Simulation summary

At the ωB97M-V//r2SCAN+rVV10 level, the reaction O-H* + Hf(NMe2)4 → O-Hf(NMe2)3* + HNMe2 (Hf(NMe2)4 = tetrakis(dimethylamido)hafnium) at a full inhibitor layer of butylphosphonic acid (bound by BuPO3H2 + OH* → PC4H10O3* + H2O; 3.4 per nm²) on amorphous SiO2 surface bearing 4.1 OH groups per nm² (1.45 nm² surface unit cell) (remark: not checked against measurements; from a constrained structure, not a true saddle; one patch of a glass that a learned potential made; the slab has a lower form) shows an ETS relative to the separated reactants of 3.51 eV and a ΔE‡ (from the adsorbed state) of 4.41 eV.

According to r2SCAN+rVV10, the reaction Ru(EtCp)2 → C14H17Ru* + H* (by C-H scission; Ru(EtCp)2 = bis(ethylcyclopentadienyl)ruthenium) at a full inhibitor layer of benzenethiol (bound by PhSH → C6H5* + S* + ½ H2; 1.9 per nm²) on bare Ru(0001) surface (1.57 nm² surface unit cell) (remark: not checked against measurements; an unconfirmed saddle; the inhibitors move aside, over an unknown barrier) has an ETS relative to the separated reactants of 2.57 eV, a ΔE‡ (from the adsorbed state) of 3.49 eV and an inhibitor-induced shift in transition-state energy (inhibited minus uninhibited surface, each at its best site) of 4.87 eV.